First-principles data

Task: estimate the GLLB-SC result for NaSbTe₂ (#166) (+3.6% uniaxial deformation along [0001]).
Answer: electron effective mass 0.17 m_e

Q: What does DFT-PBE give for AlB3N4 (P3m1) (+2% biaxial strain in the (11-20) plane)?
A: The electron effective mass is 0.81 m_e.

Task: estimate the DFT-PBEsol result for beta-germanium nitride (biaxial ε∥ = +2.4%, (0001) plane).
Answer: electron effective mass 0.21 m_e

Task: estimate the DFT-PBEsol result for CuPt-ordered AlGaAs₂.
Answer: electron effective mass 0.06 m_e

Q: What does DFT-PBE give for Ge3Hf3N8 (Cc)?
A: The electron effective mass is 0.50 m_e.

Q: What does DFT-PBEsol give for ZnCa₃F₈ (#65)?
A: The electron effective mass is 0.59 m_e.

Q: What does DFT-PBE give for calcite calcium carbonate (biaxial ε∥ = -0.8%, (0001) plane) (remark: doubtful)?
A: The electron effective mass is 2.19 m_e.

Task: estimate the DFT (r2SCAN) result for TiZrCa₂O₆ (#123) (remark: doubtful).
Answer: electron effective mass 0.72 m_e

Q: What does DFT (LDA) give for a sheet of ZnBi2Te4?
A: The electron effective mass is 0.21 m_e.

Task: estimate the DFT-PBE result for ZnK₆Te₄ (#186) (biaxial ε∥ = +1%, (0001) plane).
Answer: electron effective mass 0.27 m_e

Q: What does DFT-PBE give for Lu₄PO₄Cl (#12)?
A: The electron effective mass is 0.34 m_e.

Q: What does PBE+D3(BJ) give for Mo2Se3Te (Pmm2) (-2.25% biaxial strain in the (010) plane, other dimensions held) (remark: doubtful)?
A: The electron effective mass is 0.66 m_e.

Task: estimate the GLLB-SC result for InKTe₂ (#140) (biaxial ε∥ = +1.5%, (110) plane).
Answer: electron effective mass 0.34 m_e

Task: estimate the DFT-PBEsol result for V₆Na₃N₁₁ (#100) (-3% uniaxial deformation along [100], cell otherwise fixed).
Answer: electron effective mass 1.67 m_e

Q: What does DFT (r2SCAN) give for an isolated sheet of ZrHfSiGeTe₈?
A: The electron effective mass is 0.36 m_e.

Task: estimate the PBE+D3 result for ZnSn₂MgO₄ (#107) (remark: doubtful).
Answer: electron effective mass 0.53 m_e

Q: What does DFT (LDA) give for Al4Se3S (P3m1) (+3% biaxial strain in the (0001) plane, other dimensions held)?
A: The electron effective mass is 0.65 m_e.

Task: estimate the DFT-PBE result for AlBe₂N₂Cl (#187) (remark: doubtful).
Answer: electron effective mass 0.57 m_e

Q: What does DFT-PBE give for SnMg₂GeO₆ (#146)?
A: The electron effective mass is 0.31 m_e.

Task: estimate the DFT (r2SCAN) result for HfBaSi₃O₉ (#188) (biaxial ε∥ = -0.8%, (0001) plane).
Answer: electron effective mass 0.59 m_e

Task: estimate the r2SCAN+D4 result for LiSbO₃ (lithium antimonate) (#148) (at the lattice parameters of LiBiO₃).
Answer: electron effective mass 0.41 m_e

Q: What does DFT-PBE give for Ge5Si9 (R3m) (+1.5% uniaxial strain along [0001], other dimensions held)?
A: The electron effective mass is 0.27 m_e.

Q: What does DFT (r2SCAN) give for Y2TaAsO8 (Cm)?
A: The electron effective mass is 1.43 m_e.

Q: What does DFT-PBEsol give for GaInSc₂O₆ (#164)?
A: The electron effective mass is 0.28 m_e.

Q: What does DFT-PBE give for NbTaY₂O₈ (#5)?
A: The electron effective mass is 3.28 m_e.

Task: estimate the LDA+U result for Ti₂HfPb₃O₉ (#25).
Answer: electron effective mass 0.31 m_e

Q: What does DFT (r2SCAN) give for K2SnCSiO7 (P21/m)?
A: The electron effective mass is 0.65 m_e.

Q: What does DFT (r2SCAN) give for CdZn₂Ca₃S₃Se₃ (#157)?
A: The electron effective mass is 0.18 m_e.

Q: What does DFT (r2SCAN) give for WSnO₅ (#107)?
A: The electron effective mass is 1.30 m_e.

Task: estimate the mBJ result for Cd₅Se₄Te (#119).
Answer: electron effective mass 0.16 m_e

Task: estimate the DFT (r2SCAN) result for AlAgSSe (#9).
Answer: electron effective mass 0.20 m_e

Task: estimate the DFT-PBEsol result for GaCrO₃ (#155) (biaxial ε∥ = +1.5%, (0001) plane).
Answer: electron effective mass 2.83 m_e